First-principles data

Crystal; Space group; Case; Method; Remark; Result
Sc2TiFeO6 (scandium titanium iron oxide); Amm2; -; r²SCAN; doubtful; orientationally averaged effective hole mass (harmonic average) 4.165 m_e
Ca2Cu6P5 (calcium copper phosphide); I4/mmm; +2% equibiaxial strain in (001), other strain components zero; PBE; doubtful; mean biaxial stress (tension positive) 3.913 GPa
AlGa2PAs2; P3m1; -; GFN1-xTB (tight binding); -; atomic volume 22.8 Å^3/atom
intermetallic AgCuAl2; P-6m2; -; PBEsol; -; "electronic density of states near the Fermi level (within about 0.2 eV) 0.266 states/eV per atom; mean magnitude of the group velocity on the Fermi surface 8.590 10⁵ m/s"
ZnO (zinc oxide); F-43m; -4.5% equibiaxial strain in (110), other strain components zero; PET-OMat-S (machine-learned potential); -; "energy relative to the unstrained structure 49.18 meV per atom; mean biaxial stress (tension positive) -15.32 GPa"
LaGdO2S; P3m1; +3% uniaxial strain along [11-20]; PBE; -; computed VBM–CBM gap 2.36 eV
Ti5Al2C3; R-3m; +0.5% uniaxial strain along [0001]; PBE; -; average transverse strain -0.079 %
Cd2SeTe; P-4m2; -; BLYP; -; "isotropic shear modulus μ (Hill approximation) 13.58 GPa; aggregate Young's modulus Y (VRH) 36.09 GPa; total-energy difference E − E_P3m1 -7.94 meV per atom; ν_VRH 0.329; polycrystalline longitudinal elastic wave velocity vl 3.225 km/s"
SnGe2Si3N8; Pm; under biaxial strain of +2.4% in the (001) plane; PBEsol; -; "energy relative to the unstrained structure 12.36 meV per atom; mean biaxial stress (tension positive) 6.879 GPa"
CdBeSSe; R3m; -; PBEsol; -; electron band mass 0.18 m_e
In6WO12 (indium tungsten oxide); R-3; under biaxial strain of +3% in the (0001) plane; LDA; -; orientationally averaged effective hole mass (harmonic average) 4.180 m_e
ZrTi3Si4; Pm; -; PET-OMAD-S (machine-learned potential); -; lowest zone-center optical phonon frequency (negative if imaginary) 133.4 cm⁻¹
Ba3SrNb2O9; P-3m1; +2.25% shear strain between [1-100] and [11-20]; HSE06@PBE; -; computed VBM–CBM gap 4.84 eV
ZrSiC2; P3m1; ordering with P3m1 symmetry, 38% of pairs unlike; PBE; -; electron band mass 0.29 m_e
Al5InSb6 (aluminum indium antimonide); P31m; under biaxial strain of -2% in the (0001) plane; LDA; -; strain perpendicular to the (0001) plane 1.059 %
InNaO (indium sodium oxide); P4/mmm; under biaxial strain of +2.4% in the (001) plane; PBEsol; -; "electronic density of states near the Fermi level (within about 0.2 eV) 0.227 states/eV per atom; mean magnitude of the group velocity on the Fermi surface 5.332 10⁵ m/s; energy relative to the unstrained structure 5.018 meV per atom; mean biaxial stress (tension positive) 1.990 GPa"